First-principles data

We ran DFT-PBE on the (010) surface of HfO2 (Pca21) (10.1 Å film) and found that its ionization energy is 7.06 eV.
We ran rev-vdW-DF2 on a two-dimensional structure of PbSnO2 (P4mm) (1 layer) (remark: doubtful) and found that its ionization energy is 5.81 eV.